Calculated properties

MgMn4S3Se2 [R3m]; DFT (PBEsol) (remark: not the ground state); bulk modulus 46 GPa
BaMgLa2O5 [Immm]; DFT (PBEsol); bulk modulus 117 GPa